Computed values

Task: estimate the ωB97M-V//ωB97X-D3(BJ) result for the InH + Cl channel of gas-phase InHCl dissociation (remark: not checked against measurements).
Answer: bond strength (BDE, 0 K) 2.71 eV